Crystal; Space group; System; Method; Result
AlN; F-43m; +1.5% uniaxial strain along [111], other dimensions held; r2SCAN meta-GGA; "E(ε) − E(0) 3.256 meV/atom; uniaxial stress (+ tensile, − compressive) 6.976 GPa"
orthorhombic Mg5SSe4; No. 71; +3.6% strain along the [010] axis, no transverse cell relaxation; GGA-PBEsol; "E(ε) − E(0) 8.941 meV/atom; uniaxial stress (+ tensile, − compressive) 3.835 GPa"
Ca2Ge; Fm-3m; +1.5% biaxial strain in the (001) plane; r2SCAN meta-GGA; "E(ε) − E(0) 3.795 meV/atom; ⟨σ_∥⟩ (tension positive) 1.397 GPa"
rhombohedral InGaZnO4; No. 160; +2% biaxial strain parallel to (0001), zero out-of-plane strain; GGA-PBEsol; "E(ε) − E(0) 10.15 meV/atom; ⟨σ_∥⟩ (tension positive) 6.998 GPa"
tetragonal CuInSiS4; No. 82; (001) biaxial strain, ε = -0.5%; GGA-PBEsol; "E(ε) − E(0) 0.144 meV/atom; ⟨σ_∥⟩ (tension positive) -0.220 GPa"
rhombohedral VMoF6; No. 148; [11-20] axis strained uniaxially by +2.25%; MACE-MPA-0 (machine-learned potential); "E(ε) − E(0) 0.961 meV/atom; uniaxial stress (+ tensile, − compressive) 0.944 GPa"
hexagonal Rh; No. 194; (0001) biaxial strain, ε = +2%; GFN1-xTB (tight binding); "E(ε) − E(0) 11.03 meV/atom; ⟨σ_∥⟩ (tension positive) 4.768 GPa"
GaAlNP; P3m1; +3% uniaxial strain along [0001]; SCAN+rVV10; "E(ε) − E(0) 11.69 meV/atom; uniaxial stress (+ tensile, − compressive) 7.693 GPa"
lonsdaleite Si; -; (11-20) biaxial strain, ε = +1%; r2SCAN meta-GGA; "E(ε) − E(0) 2.832 meV/atom; ⟨σ_∥⟩ (tension positive) 2.222 GPa"
monoclinic ZrTiO4; No. 5; (001) biaxial strain, ε = -1.5%; GGA-PBEsol; "E(ε) − E(0) 3.651 meV/atom; ⟨σ_∥⟩ (tension positive) -3.024 GPa"
Ca3S2Te; P-3m1; -2.25% biaxial strain in the (0001) plane; PET-OMat-S (machine-learned potential); "E(ε) − E(0) 8.056 meV/atom; ⟨σ_∥⟩ (tension positive) -2.273 GPa"
monoclinic Ga2AsSb; No. 8; +3% strain along the [100] axis, no transverse cell relaxation; r2SCAN meta-GGA; "E(ε) − E(0) 8.783 meV/atom; uniaxial stress (+ tensile, − compressive) 3.557 GPa"